DFT results

MACE-MPA-0+D3(BJ) (machine-learned potential) run on LaLuAl2O6 [R32], -1% uniaxial strain along [0001] finished: cell volume per atom = 10 Å^3/atom
PBE+D3(BJ) run on AuInI4 [R-3m] finished: cell volume per atom = 34 Å^3/atom
MACE-MPA-0 (machine-learned potential) run on B2 NiAl [Pm-3m, #221], -1.5% biaxial strain in the (001) plane (remark: without LO-TO splitting) finished: top zone-centre optical mode = 282 cm^-1
PBE run on trigonal Hg4SSeTe2 [P3m1, #156] finished: ΔE_f = -0.1 eV atom⁻¹
PBE run on tetragonal Ca3BN3 [P4/mmm, #123] (remark: doubtful: it includes the strain energy of another functional's geometry) finished: ΔE_f = -1.1 eV atom⁻¹
LDA+U run on orthorhombic CdZnMn4O8 [F222, #22], +3% biaxial strain in the (001) plane finished: largest single-site spin moment (m_max) = 3.811 μB
SevenNet-0 (machine-learned potential) run on tetragonal TiVO4 [I-4m2, #119] finished: cell volume per atom = 12 Å^3/atom
LDA run on trigonal HfSi3C2Ge2 [P3m1, #156], at 6 GPa finished: density of states within about 0.2 eV of the Fermi energy = 0.409 states/eV per atom